{"compound": "ordered Ta₀.₅Nb₀.₅W", "space_group": "Fm-3m", "method": "GGA-PBEsol", "remark": "without LO-TO splitting", "highest zone-center phonon [cm⁻¹]": 235}
{"compound": "NiAs-type ScTe", "space_group": "P63/mmc", "system": "+2% biaxial strain in the (11-20) plane", "method": "r²SCAN", "remark": "without LO-TO splitting", "highest zone-center phonon [cm⁻¹]": 204}
{"compound": "zirconium molybdenum sulfide (ZrMoS₄)", "space_group": "Pm", "system": "under biaxial strain of +1.5% in the (001) plane", "method": "HSE06+D3(BJ)", "remark": "without LO-TO splitting", "highest zone-center phonon [cm⁻¹]": 412}
{"compound": "Ca₃Ga₃Ge₂SbO₁₄", "space_group": "P321", "system": "in the unit cell of Sr₃Ga₃Ge₂SbO₁₄", "method": "GGA-PBEsol", "remark": "without LO-TO splitting", "highest zone-center phonon [cm⁻¹]": 769}